{"formula": "HfMoSn", "sg": "I4mm", "xc": "r2SCAN", "theoretical Eg (with SOC) [eV]": 0.00}
{"formula": "BaSrPt10", "sg": "Pmmm", "xc": "r2SCAN", "theoretical Eg (with SOC) [eV]": 0.00}
{"formula": "HI₂", "sg": "C2/m", "xc": "HSE06", "theoretical Eg (with SOC) [eV]": 0.00}
{"formula": "HfCrSb₄", "sg": "Cm", "xc": "r2SCAN", "theoretical Eg (with SOC) [eV]": 0.00}
{"formula": "TiSnSe4", "sg": "P2/m", "xc": "HSE06", "theoretical Eg (with SOC) [eV]": 0.00}
{"formula": "TaCoAl₂", "sg": "P4/mmm", "xc": "r2SCAN", "theoretical Eg (with SOC) [eV]": 0.00}
{"formula": "MnPtRhO₆", "sg": "P3̄1c", "xc": "r2SCAN", "theoretical Eg (with SOC) [eV]": 0.00}
{"formula": "Sr₂IrP", "sg": "Amm2", "xc": "HSE06", "theoretical Eg (with SOC) [eV]": 0.00}
{"formula": "Hf₃TiRu₄", "sg": "Pmmm", "xc": "r2SCAN", "theoretical Eg (with SOC) [eV]": 0.00}
{"formula": "Sc₃Hf₂NbN₆", "sg": "C2/m", "xc": "r2SCAN", "theoretical Eg (with SOC) [eV]": 0.00}
{"formula": "Mg4TaPd5", "sg": "P4/mmm", "xc": "r2SCAN", "theoretical Eg (with SOC) [eV]": 0.00}
{"formula": "IrAlSi", "sg": "Amm2", "xc": "r2SCAN", "theoretical Eg (with SOC) [eV]": 0.00}